DFT (r2SCAN) predicts that Mn2NiPtSi2 in Pmc21, no. 26 has a density of 8.81 g/cm³, an energy above competing phases of 7 meV/atom, a cohesive energy of 4.94 eV/atom and a states at Fermi level of 0.32 per eV per atom.
DFT (r2SCAN) gives Co4PdS5 in P42/mmc, no. 131 a largest atomic moment of 2.15 μB, a magnetisation of 0.00 T and a lead of parallel spins over the best other order of -193.8 meV per magnetic atom.
r2SCAN+rVV10 gives AlHTe in C2/m, no. 12 a volume of 21 Å³/atom.
DFT (r2SCAN) gives Mn2FeS3 in P4/nmm a volume of 17 Å³/atom.
DFT (r2SCAN) predicts that SmCrCoSi2(102) surface in P4/nmm, no. 129 has a work function of 4.2 eV.
r2SCAN+rVV10 predicts that the (11-1) surface of Na(H2S)(SeH) in C2/m has a surface energy of 0.1 J/m2.
DFT (r2SCAN) predicts that V6InSn(021) surface in Pmma, no. 51 has a surface energy of 1.9 J/m2.
Experimentally, KMnCl3 (phase not stated) has a formation enthalpy of -223.4 kcal/mol (298 K, solution calorimetry). r2SCAN+U+rVV10 predicts that potassium manganese chloride in Pnma, no. 62 has an energy of formation of -1.9 eV/atom.
optB86b-vdW gives Co2Zn3 in I4/mmm, no. 139 (remark: the magnetic order is undecided) a net moment of 0.0 μB/atom.
r2SCAN+rVV10 predicts that Tl4SnTe3 in I4/mcm, no. 140 has a net moment of 0.0 μB/atom.
DFT (r2SCAN) gives LiFe4N4 in P-43m, no. 215 a bulk modulus of 153 GPa.
hybrid DFT (HSE06) gives Bi3OS2I3 in P31m, no. 157 a theoretical least direct gap of 2.45 eV and a theoretical band gap with spin-orbit coupling of 1.44 eV.
r2SCAN+rVV10 predicts that ScVMoO7 in Pnma, no. 62 has a density of 3.13 g/cm³, an energy above competing phases of 48 meV/atom and a cohesive energy of 6.21 eV/atom.
r2SCAN+rVV10 predicts that AuTaWTe5 in P63mc has a theoretical band gap of 0.0 eV.
PBEsol+DMFT at 600 K with a fixed double counting gives Mg8Co3Cu5Sb8 in R3m, no. 160 (double counting: fixed, bands: pbesol, kelvin: 600) a magnetic ions' share of the states at the poorer edge of the gap by DMFT, taken as 0 if there is no gap or a wide band sets it of 0.00 %.
DFT (r2SCAN) gives dinickel boride in Fm-3m, no. 225 a net moment of 0.0 μB/atom.